Simulation summary

ordered Ta$_{0.2}$Nb$_{0.8}$N in C2/m (at 10 GPa) was studied in optB88-vdW, where its cell volume per atom equals 10.6 Å3/atom.
Within PBEsol, ordered AlP$_{0.8}$As$_{0.2}$ in Imm2 (-3% [100] uniaxial strain, lateral dimensions fixed) (remark: without LO-TO splitting) is found to have a top zone-centre optical mode of 457 cm⁻¹.
Within PBEsol, a freestanding sheet of Hf$_{2}$ZrS$_{3}$Se$_{3}$ (uniaxial strain of +1% parallel to the shortest primitive vector) (remark: doubtful) is found to have an electron effective mass m* of 0.38 mₑ.
Within PBEsol, GeSi$_{3}$C$_{3}$Sn in C2 (biaxially strained by +4.5% in the (001) plane, cell otherwise fixed) is found to have a calculated smallest direct gap of 0.336 eV.
Within MACE-MPA-0 (machine-learned potential), CoRuSn$_{4}$ in P4/mmm is found to have an elastic stiffness coefficient c$_{44}$ of 29.27 GPa, a Poisson's ratio (Voigt–Reuss–Hill average) of 0.357, a polycrystalline P-wave velocity of 3.958 km s⁻¹, a transverse elastic wave velocity in the polycrystal of 1.869 km s⁻¹ and an elastic Debye temperature θ$_{D}$ of 228.8 K.
Within LDA, a freestanding sheet of SnSSe is found to have a reciprocal of the direction-averaged inverse hole effective mass of 0.475 mₑ.
Within HSE06@PBE, Ge$_{2}$InSbTe$_{5}$ in Cm ((100) in-plane biaxial strain of +4.5%) is found to have a calculated smallest direct gap of 0.586 eV.
Within EAM (force field), TaCu in R-3m is found to have an elastic stiffness coefficient c$_{11}$ of 220.7 GPa, an elastic stiffness coefficient c$_{12}$ of 108.3 GPa, an elastic stiffness coefficient c$_{13}$ of 48.65 GPa, an elastic stiffness coefficient c$_{33}$ of 220.2 GPa and an elastic stiffness coefficient c$_{44}$ of 23.11 GPa.
wurtzite AlN in P63mc (on the lattice of WN) was studied in PBE, where its lowest optical-branch frequency at the BZ center (negative for an imaginary mode) equals 106.5 cm⁻¹.
RbCrTe$_{2}$O$_{8}$ in P321 was studied in r²SCAN, where its maximum local spin moment equals 2.830 μ_B.
Within LDA, Zr$_{3}$Tl in Pm$\bar{3}$n is found to have a heat of formation of -0.21 eV/atom.
Cd$_{3}$HgSTe$_{3}$ in Pm was studied in PBEsol (remark: without LO-TO splitting), where its top zone-centre optical mode equals 262 cm⁻¹.
WMoS$_{2}$Te$_{2}$ in P$\bar{6}$m2 (-1% [0001] uniaxial strain) was studied in PET-OMAD-S+D3(BJ) (machine-learned potential), where its lowest optical-branch frequency at the BZ center (negative for an imaginary mode) equals 40.19 cm⁻¹.
MnVC$_{2}$ in Amm2 was studied in PBEsol, where its N(E) within ~0.2 eV of E$_{F}$ equals 0.748 states/eV per atom, its Fermi velocity averaged over the Fermi surface equals 2.769 10⁵ m/s, its spin polarization near the Fermi level equals -15.59 % and its maximum local spin moment equals 0.472 μ_B.
Fe$_{3}$SeTe$_{2}$ in P4mm (+1.5% [100] uniaxial strain) was studied in PBE+D3(BJ), where its net magnetic moment μ equals 0.97 Bohr magnetons per atom.
Within SCAN, cubic Ag2O in Pn-3m (-1% biaxial strain in the (001) plane) is found to have an elastic strain energy of 0.594 meV atom⁻¹ and an average in-plane normal stress (+ tensile, − compressive) of -0.475 GPa.